IrSi₂ (space group Fm3̄m) by r²SCAN -> density 9.02 g/cm³, energy above competing phases 58 meV/atom, cohesive energy 6.01 eV/atom, states at Fermi level 0.31 per eV per atom
Zn₂SeS (space group P4̄m2) by r²SCAN+rVV10 -> density 4.82 g/cm³, energy above competing phases 10 meV/atom, cohesive energy 3.18 eV/atom
Sr4C26O3(CO3) (space group P321) by r²SCAN+rVV10 -> density 2.98 g/cm³, energy above competing phases 101 meV/atom, cohesive energy 7.03 eV/atom, states at Fermi level 0.11 per eV per atom
BeHfTe (space group P4/nmm) by r²SCAN -> density 7.75 g/cm³, energy above competing phases 597 meV/atom, cohesive energy 4.20 eV/atom, states at Fermi level 0.15 per eV per atom
NbVO2(AsO4)2 (space group P4/n) by r²SCAN+D4 -> density 4.53 g/cm³, energy above competing phases 18 meV/atom
Ti₃Ge (space group P4₂/n) by r²SCAN -> density 5.33 g/cm³, energy above competing phases 6 meV/atom, cohesive energy 4.98 eV/atom, states at Fermi level 0.62 per eV per atom
InGaTe₃ (space group Cc) by r²SCAN+rVV10 -> density 5.59 g/cm³, energy above competing phases 8 meV/atom, cohesive energy 3.01 eV/atom
GdIn7TeSe19 (space group P21) by r²SCAN+rVV10 -> density 5.28 g/cm³, energy above competing phases 93 meV/atom, cohesive energy 3.27 eV/atom
Ba₅Bi₂O₉Cl₂ (space group P6₃/mmc) by r²SCAN -> density 5.41 g/cm³, energy above competing phases 10 meV/atom, cohesive energy 4.66 eV/atom
MgTi2N3 (space group Immm) by r²SCAN -> density 4.69 g/cm³, energy above competing phases 5 meV/atom, cohesive energy 5.94 eV/atom, states at Fermi level 0.27 per eV per atom
Ni₃Pt₁₁ (space group P2/m) by r²SCAN -> density 18.92 g/cm³, energy above competing phases 17 meV/atom, cohesive energy 5.53 eV/atom, states at Fermi level 0.92 per eV per atom
Sc₇O₈ (space group Fm3̄m) by r²SCAN -> density 4.28 g/cm³, cohesive energy 6.74 eV/atom, states at Fermi level 0.305 per eV per atom
Ta₁₄Te₇Se₁₉ (space group R3) by r²SCAN+rVV10 -> density 9.04 g/cm³, energy above competing phases 13 meV/atom, cohesive energy 5.42 eV/atom, states at Fermi level 0.27 per eV per atom
Zr5CdP4Te2 (space group P-3m1) by r²SCAN -> density 6.01 g/cm³, energy above competing phases 84 meV/atom, cohesive energy 5.21 eV/atom, states at Fermi level 0.39 per eV per atom
Mn₃CoSi₄ (space group R3) by r²SCAN -> density 6.07 g/cm³, energy above competing phases 44 meV/atom, cohesive energy 4.47 eV/atom, states at Fermi level 0.37 per eV per atom
MgZn₃O₄ (space group R3m) by r²SCAN+rVV10 -> density 5.03 g/cm³, cohesive energy 4.23 eV/atom
Cs₂Rb₂PdTe₂Cl₂ (space group Cmmm) by r²SCAN+rVV10 -> density 4.68 g/cm³, energy above competing phases 11 meV/atom, cohesive energy 3.25 eV/atom
BaSrSiO₄ (space group P2₁2₁2₁) by GGA-PBEsol -> density 5.18 g/cm³
Na₂ThMoO₆ (space group Cmc2₁) by r²SCAN -> density 5.21 g/cm³, energy above competing phases 155 meV/atom, cohesive energy 5.74 eV/atom
Rh2Ir3 (space group I4/mmm) by r²SCAN -> density 18.55 g/cm³, energy above competing phases 11 meV/atom, cohesive energy 6.47 eV/atom, states at Fermi level 1.09 per eV per atom
LiY₇SnSi₇ (space group Pmmn) by r²SCAN -> density 4.47 g/cm³, energy above competing phases 22 meV/atom, cohesive energy 4.96 eV/atom, states at Fermi level 0.45 per eV per atom
Ni₃CuSi₈ (space group Pm3̄m) by r²SCAN -> density 4.79 g/cm³, energy above competing phases 88 meV/atom, cohesive energy 4.78 eV/atom, states at Fermi level 0.30 per eV per atom
Ca₄Sc₂Ir₃O₄ (space group I4/mmm) by r²SCAN -> density 7.75 g/cm³, cohesive energy 5.97 eV/atom, states at Fermi level 0.142 per eV per atom
Zr₉Ta₇N₂₄ (space group R3̄) by r²SCAN -> density 8.11 g/cm³, cohesive energy 7.09 eV/atom, states at Fermi level 0.27 per eV per atom
ZnSi₇AsP (space group R3m) by r²SCAN+rVV10 -> density 3.02 g/cm³, energy above competing phases 59 meV/atom, cohesive energy 4.27 eV/atom, states at Fermi level 0.13 per eV per atom
MgGa2O4 (space group P4122) by r²SCAN -> density 5.34 g/cm³, energy above competing phases -54 meV/atom, cohesive energy 5.05 eV/atom [experiment: MgGa2O4 (spinel, Fd-3m): density 5.298 g/cm³ (X-ray density)]
Hf₄In₃C₂ (space group P6̄m2) by r²SCAN -> density 10.73 g/cm³, energy above competing phases 19 meV/atom, cohesive energy 6.03 eV/atom, states at Fermi level 0.30 per eV per atom
HgGaS₂Cl (space group P2₁) by r²SCAN+rVV10 -> density 5.17 g/cm³, cohesive energy 2.97 eV/atom
Sr16CuHf15O45F3 (space group R3) by r²SCAN -> density 7.42 g/cm³, energy above competing phases 42 meV/atom, cohesive energy 6.82 eV/atom
PaTe₂ (space group P3̄m1) by r²SCAN+rVV10 -> density 7.19 g/cm³, cohesive energy 4.90 eV/atom
BeCdSi2As4 (space group I-4) by r²SCAN -> density 4.64 g/cm³, energy above competing phases 44 meV/atom, cohesive energy 3.42 eV/atom
Nb₂PtTe₄ (space group C2/m) by r²SCAN -> density 8.81 g/cm³, energy above competing phases 132 meV/atom, cohesive energy 4.38 eV/atom, states at Fermi level 0.48 per eV per atom